Simulation summary

Calculations on a loss peak (mostly the antisymmetric Si-O stretch of O bonded to two Si) in the infrared difference spectrum (after less before, reacting groups only, field normal to the surface, 20 cm-1 line width) of the step O-SiMe3* + AlCl3 → O-AlCl2* + SiMe3Cl (earlier: SiMe3(NMe2) binds at O-H and loses NMe2 as HNMe2) on α-cristobalite SiO2(101) with 4.9 single silanols per nm² (1.6 nm² cell) with r²SCAN+rVV10 (remark: such values missed their lab check in r2SCAN+rVV10; the product may have lower forms) yield a wave number (harmonic) of 1086 cm^-1.